Calculated properties

transition-state theory on rev-vdW-DF2//r2SCAN+rVV10 predicts that the reaction [C4H9S]* + WF6 → F* + [C4H9S]WF5* at a full inhibitor layer of butanethiol (bound by BuSH → C4H9S* + ½ H2; 6.1 per nm²) on bare W(110) (1.48 nm² cell, gas at 10 Pa) (remark: not checked against measurements; a higher saddle may lie on the way; an inhibitor lifts off the surface, over an unknown barrier; from a constrained structure, not a true saddle; includes a rearrangement of the surface; the adsorbed precursor is ionized, so this holds only at about one per cell; the product can fall back, so it assumes a further step that takes 1 s; the top may be a constrained point on the way into the layer; with estimated vibrations) has a lg(r_net / s⁻¹) per site, competing pathways excluded, T = 250 °C of -18.7, a lg(r_net / s⁻¹) per site, competing pathways excluded, T = 400 °C of -17.6 and a lg(r_net / s⁻¹) per site, competing pathways excluded, T = 550 °C of -16.9.

transition-state theory on optB88-vdW//r2SCAN+rVV10 gives the reaction N-H* + HfCl4 → N-HfCl3* + HCl at a full inhibitor layer of butanethiol (bound by BuSH + NH2* → C4H9S* + NH3; 3.8 per nm²), less one molecule per cell, on aminated (001) surface of monoclinic HfO2 with bridging NH2 and OH densities of 3.8 and 3.8 nm⁻², respectively (1.06 nm² surface unit cell, gas-phase pressure of 10 Pa) (remark: not checked against measurements; an unconfirmed saddle; the slab has a lower form; with estimated vibrations) a lg(r_net / s⁻¹) per site, competing pathways excluded, T = 150 °C of -12.0, a lg(r_net / s⁻¹) per site, competing pathways excluded, T = 250 °C of -7.2 and a lg(r_net / s⁻¹) per site, competing pathways excluded, T = 350 °C of -4.0.

transition-state theory on rev-vdW-DF2//r2SCAN+rVV10 predicts that the reaction Ru(acac)3 → Ru(acac)2* + acac* (Ru(acac)3 = tris(acetylacetonato)ruthenium) at a full inhibitor layer of acetic acid (bound by AcOH → C2H3O2* + ½ H2; 7.6 per nm²), less one molecule per cell, on clean Ru(0001) (1.57 nm² surface unit cell, gas-phase pressure of 10 Pa) (remark: not checked against measurements; a surface atom is drawn up, over an unknown barrier; from a constrained structure, not a true saddle; the final products' energy is unknown; with estimated vibrations) has a lg(r_net / s⁻¹) per site, competing pathways excluded, T = 150 °C of -73.9, a lg(r_net / s⁻¹) per site, competing pathways excluded, T = 250 °C of -61.2 and a lg(r_net / s⁻¹) per site, competing pathways excluded, T = 350 °C of -52.5.

transition-state theory on optB88-vdW//r2SCAN+rVV10 gives the reaction [C8H17O3P]H* + RuO4 → [C8H17O3P]ORuO2(OH)* at a full inhibitor layer of octylphosphonic acid (bound by OctPO3H2 → PC8H18O3* + ½ H2; 5.4 per nm²) on clean Cu(111) (1.48 nm² surface unit cell, gas-phase pressure of 10 Pa) (remark: not checked against measurements; with estimated vibrations) a lg(r_net / s⁻¹) per site, competing pathways excluded, T = 150 °C of -7.2, a lg(r_net / s⁻¹) per site, competing pathways excluded, T = 250 °C of -5.8 and a lg(r_net / s⁻¹) per site, competing pathways excluded, T = 350 °C of -5.0.